First-principles data

zinc blende GeSi, P incorporated on the Ge sublattice, ordered cell, defect charge +1, scattering by free carriers not included
functional: PBEsol (partly with r2SCAN force constants) + T-matrix and Boltzmann transport
remark: the same calculation in r2SCAN missed its lab check on dopants that give free carriers; the real, disordered material conducts heat much less well
lattice thermal conductivity at 300 K (1e17 defects/cm³): 109 W/(m K)
lattice thermal conductivity at 300 K (1e18 defects/cm³): 108 W/(m K)
lattice thermal conductivity at 300 K (1e19 defects/cm³): 104 W/(m K)
lattice thermal conductivity at 300 K (1e20 defects/cm³): 79.3 W/(m K)
lattice thermal conductivity at 300 K (1e21 defects/cm³): 37.9 W/(m K)

diamond cubic silicon in Fd-3m, #227, Ag substitutional, charge -1, spin 1, about C3v symmetry, nucleus: Si with 4 Si at 2.36 Å, 7.69 Å from the atom with the most spin, mean of 6 alike
functional: DD-PBE0 on HSE06 geometries
remark: the ground state is unsure; the isotropic part lacks core polarization
isotropic ²⁹Si hyperfine coupling a: -4.48 MHz
axial ²⁹Si hyperfine coupling b (A∥ = a + 2b): -0.99 MHz